orthorhombic KNaGeO<sub>3</sub> [Pna2<sub>1</sub>, orthorhombic]; DFT-r2SCAN; vibrational free energy (50 K): 58 meV/atom; vibrational free energy (100 K): 56 meV/atom; vibrational free energy (200 K): 43 meV/atom; vibrational free energy (298 K): 22 meV/atom; vibrational free energy (600 K): -80 meV/atom; vibrational free energy (1000 K): -271 meV/atom
RbCr3S3 [P63/m]; DFT-r2SCAN; vibrational free energy (50 K): 37 meV/atom; vibrational free energy (100 K): 33 meV/atom; vibrational free energy (200 K): 16 meV/atom; vibrational free energy (298 K): -11 meV/atom; vibrational free energy (600 K): -137 meV/atom; vibrational free energy (1000 K): -362 meV/atom
rhombohedral PrZr<sub>3</sub>F<sub>15</sub> [R3m, rhombohedral]; DFT-r2SCAN; vibrational free energy (50 K): 50 meV/atom; vibrational free energy (100 K): 48 meV/atom; vibrational free energy (200 K): 34 meV/atom; vibrational free energy (298 K): 12 meV/atom; vibrational free energy (600 K): -95 meV/atom; vibrational free energy (1000 K): -294 meV/atom
monoclinic VSF<sub>3</sub> [P2<sub>1</sub>/c, monoclinic]; r²SCAN+U; vibrational free energy (50 K): 52 meV/atom; vibrational free energy (100 K): 50 meV/atom; vibrational free energy (200 K): 37 meV/atom; vibrational free energy (298 K): 15 meV/atom; vibrational free energy (600 K): -90 meV/atom; vibrational free energy (1000 K): -286 meV/atom
monoclinic tricalcium tungstate (Ca<sub>3</sub>WO<sub>6</sub>) [P2<sub>1</sub>/c, monoclinic]; DFT-r2SCAN; vibrational free energy (50 K): 63 meV/atom; vibrational free energy (100 K): 61 meV/atom; vibrational free energy (200 K): 51 meV/atom; vibrational free energy (298 K): 34 meV/atom; vibrational free energy (600 K): -56 meV/atom; vibrational free energy (1000 K): -231 meV/atom
wurtz-stannite Ag<sub>2</sub>CdGeS<sub>4</sub>; DFT-r2SCAN; vibrational free energy (50 K): 32 meV/atom; vibrational free energy (100 K): 26 meV/atom; vibrational free energy (200 K): 3 meV/atom; vibrational free energy (298 K): -30 meV/atom; vibrational free energy (600 K): -174 meV/atom; vibrational free energy (1000 K): -424 meV/atom
orthorhombic ZnInCrSe<sub>4</sub> [Imma, orthorhombic]; DFT-r2SCAN; vibrational free energy (50 K): 28 meV/atom; vibrational free energy (100 K): 24 meV/atom; vibrational free energy (200 K): 3 meV/atom; vibrational free energy (298 K): -29 meV/atom; vibrational free energy (600 K): -170 meV/atom; vibrational free energy (1000 K): -416 meV/atom
Sr3Sb2O [Cmcm]; r²SCAN+rVV10; vibrational free energy (50 K): 26 meV/atom; vibrational free energy (100 K): 19 meV/atom; vibrational free energy (200 K): -7 meV/atom; vibrational free energy (298 K): -43 meV/atom; vibrational free energy (600 K): -199 meV/atom; vibrational free energy (1000 K): -466 meV/atom
orthorhombic Ba<sub>3</sub>In<sub>2</sub>MoO<sub>9</sub> [Immm, orthorhombic]; DFT-r2SCAN; vibrational free energy (50 K): 52 meV/atom; vibrational free energy (100 K): 50 meV/atom; vibrational free energy (200 K): 36 meV/atom; vibrational free energy (298 K): 13 meV/atom; vibrational free energy (600 K): -95 meV/atom; vibrational free energy (1000 K): -294 meV/atom
half-Heusler ErNiSb [F-43m]; DFT-r2SCAN; vibrational free energy (50 K): 26 meV/atom; vibrational free energy (100 K): 22 meV/atom; vibrational free energy (200 K): 0.0 meV/atom; vibrational free energy (298 K): -32 meV/atom; vibrational free energy (600 K): -175 meV/atom; vibrational free energy (1000 K): -425 meV/atom
monoclinic Mg<sub>2</sub>Ti<sub>3</sub>O<sub>8</sub> [C2/m, monoclinic]; DFT-r2SCAN; vibrational free energy (50 K): 72 meV/atom; vibrational free energy (100 K): 71 meV/atom; vibrational free energy (200 K): 64 meV/atom; vibrational free energy (298 K): 51 meV/atom; vibrational free energy (600 K): -26 meV/atom; vibrational free energy (1000 K): -183 meV/atom
monoclinic MgHgSe<sub>2</sub> [P2<sub>1</sub>/m, monoclinic]; r²SCAN+rVV10; vibrational free energy (50 K): 24 meV/atom; vibrational free energy (100 K): 17 meV/atom; vibrational free energy (200 K): -9 meV/atom; vibrational free energy (298 K): -47 meV/atom; vibrational free energy (600 K): -205 meV/atom; vibrational free energy (1000 K): -475 meV/atom
trigonal Ca<sub>3</sub>Al<sub>3</sub>SbSi<sub>2</sub>O<sub>14</sub> [P321, trigonal]; DFT-r2SCAN; vibrational free energy (50 K): 83 meV/atom; vibrational free energy (100 K): 82 meV/atom; vibrational free energy (200 K): 74 meV/atom; vibrational free energy (298 K): 61 meV/atom; vibrational free energy (600 K): -14 meV/atom; vibrational free energy (1000 K): -166 meV/atom
orthorhombic Mg<sub>2</sub>FeO<sub>4</sub> [Cmmm, orthorhombic]; r²SCAN+U; vibrational free energy (50 K): 79 meV/atom; vibrational free energy (100 K): 78 meV/atom; vibrational free energy (200 K): 74 meV/atom; vibrational free energy (298 K): 63 meV/atom; vibrational free energy (600 K): -3 meV/atom; vibrational free energy (1000 K): -144 meV/atom
Ti2VO4 [Fdd2]; r²SCAN+U; vibrational free energy (50 K): 68 meV/atom; vibrational free energy (100 K): 67 meV/atom; vibrational free energy (200 K): 61 meV/atom; vibrational free energy (298 K): 47 meV/atom; vibrational free energy (600 K): -30 meV/atom; vibrational free energy (1000 K): -188 meV/atom
Li3TaO4 [P2/c]; DFT-r2SCAN; vibrational free energy (50 K): 70 meV/atom; vibrational free energy (100 K): 69 meV/atom; vibrational free energy (200 K): 62 meV/atom; vibrational free energy (298 K): 48 meV/atom; vibrational free energy (600 K): -30 meV/atom; vibrational free energy (1000 K): -190 meV/atom
tetragonal trizinc diphosphide; DFT-r2SCAN; vibrational free energy (50 K): 33 meV/atom; vibrational free energy (100 K): 29 meV/atom; vibrational free energy (200 K): 8 meV/atom; vibrational free energy (298 K): -23 meV/atom; vibrational free energy (600 K): -159 meV/atom; vibrational free energy (1000 K): -399 meV/atom
orthorhombic Mg<sub>2</sub>TaN<sub>3</sub> [Cmc2<sub>1</sub>, orthorhombic]; DFT-r2SCAN; vibrational free energy (50 K): 76 meV/atom; vibrational free energy (100 K): 75 meV/atom; vibrational free energy (200 K): 68 meV/atom; vibrational free energy (298 K): 54 meV/atom; vibrational free energy (600 K): -22 meV/atom; vibrational free energy (1000 K): -177 meV/atom
trigonal CaSbAsO<sub>6</sub> [P-31c, trigonal]; DFT-r2SCAN; vibrational free energy (50 K): 76 meV/atom; vibrational free energy (100 K): 75 meV/atom; vibrational free energy (200 K): 68 meV/atom; vibrational free energy (298 K): 55 meV/atom; vibrational free energy (600 K): -21 meV/atom; vibrational free energy (1000 K): -175 meV/atom
HoPS [Pnma]; DFT-r2SCAN; vibrational free energy (50 K): 39 meV/atom; vibrational free energy (100 K): 37 meV/atom; vibrational free energy (200 K): 22 meV/atom; vibrational free energy (298 K): -3 meV/atom; vibrational free energy (600 K): -122 meV/atom; vibrational free energy (1000 K): -337 meV/atom
orthorhombic lanthanum fluoroselenide (LaSeF) [Pnma, orthorhombic]; r²SCAN+rVV10; vibrational free energy (50 K): 29 meV/atom; vibrational free energy (100 K): 25 meV/atom; vibrational free energy (200 K): 3 meV/atom; vibrational free energy (298 K): -29 meV/atom; vibrational free energy (600 K): -172 meV/atom; vibrational free energy (1000 K): -420 meV/atom
monoclinic Ga<sub>2</sub>V<sub>2</sub>O<sub>7</sub> [C2/c, monoclinic]; r²SCAN+U; vibrational free energy (50 K): 72 meV/atom; vibrational free energy (100 K): 70 meV/atom; vibrational free energy (200 K): 62 meV/atom; vibrational free energy (298 K): 46 meV/atom; vibrational free energy (600 K): -36 meV/atom; vibrational free energy (1000 K): -201 meV/atom
BaPtRhO6 [P312]; DFT-r2SCAN; vibrational free energy (50 K): 64 meV/atom; vibrational free energy (100 K): 61 meV/atom; vibrational free energy (200 K): 50 meV/atom; vibrational free energy (298 K): 31 meV/atom; vibrational free energy (600 K): -62 meV/atom; vibrational free energy (1000 K): -242 meV/atom
MgH4S2I2 [Cmm2]; r²SCAN+rVV10; vibrational free energy (50 K): 113 meV/atom; vibrational free energy (100 K): 109 meV/atom; vibrational free energy (200 K): 91 meV/atom; vibrational free energy (298 K): 66 meV/atom; vibrational free energy (600 K): -45 meV/atom; vibrational free energy (1000 K): -241 meV/atom
monoclinic Pb<sub>2</sub>YSbO<sub>6</sub> [C2/c, monoclinic]; DFT-r2SCAN; vibrational free energy (50 K): 53 meV/atom; vibrational free energy (100 K): 49 meV/atom; vibrational free energy (200 K): 35 meV/atom; vibrational free energy (298 K): 11 meV/atom; vibrational free energy (600 K): -98 meV/atom; vibrational free energy (1000 K): -301 meV/atom
monoclinic Sr<sub>2</sub>CaAl<sub>2</sub>P<sub>4</sub> [C2/m, monoclinic]; DFT-r2SCAN; vibrational free energy (50 K): 40 meV/atom; vibrational free energy (100 K): 37 meV/atom; vibrational free energy (200 K): 22 meV/atom; vibrational free energy (298 K): -3 meV/atom; vibrational free energy (600 K): -120 meV/atom; vibrational free energy (1000 K): -335 meV/atom
rock-salt magnesium selenide [Fm-3m, cubic]; DFT-r2SCAN; vibrational free energy (50 K): 31 meV/atom; vibrational free energy (100 K): 27 meV/atom; vibrational free energy (200 K): 9 meV/atom; vibrational free energy (298 K): -20 meV/atom; vibrational free energy (600 K): -152 meV/atom; vibrational free energy (1000 K): -386 meV/atom
monoclinic Cs<sub>2</sub>CeBr<sub>4</sub>Cl<sub>2</sub> [C2/m, monoclinic]; r²SCAN+rVV10; vibrational free energy (50 K): 15 meV/atom; vibrational free energy (100 K): 5 meV/atom; vibrational free energy (200 K): -29 meV/atom; vibrational free energy (298 K): -76 meV/atom; vibrational free energy (600 K): -262 meV/atom; vibrational free energy (1000 K): -570 meV/atom
C4H8BNaO4 [C2/c]; r²SCAN+rVV10; vibrational free energy (50 K): 207 meV/atom; vibrational free energy (100 K): 206 meV/atom; vibrational free energy (200 K): 200 meV/atom; vibrational free energy (298 K): 191 meV/atom; vibrational free energy (600 K): 143 meV/atom; vibrational free energy (1000 K): 44 meV/atom
PbSe3 [P21/m]; r²SCAN+rVV10; vibrational free energy (50 K): 18 meV/atom; vibrational free energy (100 K): 9 meV/atom; vibrational free energy (200 K): -24 meV/atom; vibrational free energy (298 K): -69 meV/atom; vibrational free energy (600 K): -249 meV/atom; vibrational free energy (1000 K): -548 meV/atom
rhombohedral Ag<sub>2</sub>TiTeO<sub>6</sub> [R3, rhombohedral]; DFT-r2SCAN; vibrational free energy (50 K): 61 meV/atom; vibrational free energy (100 K): 58 meV/atom; vibrational free energy (200 K): 45 meV/atom; vibrational free energy (298 K): 24 meV/atom; vibrational free energy (600 K): -77 meV/atom; vibrational free energy (1000 K): -266 meV/atom
hexagonal Ba<sub>3</sub>V<sub>2</sub>O<sub>3</sub>S<sub>4</sub> [P6<sub>3</sub>, hexagonal]; DFT-r2SCAN; vibrational free energy (50 K): 45 meV/atom; vibrational free energy (100 K): 41 meV/atom; vibrational free energy (200 K): 24 meV/atom; vibrational free energy (298 K): -3 meV/atom; vibrational free energy (600 K): -125 meV/atom; vibrational free energy (1000 K): -344 meV/atom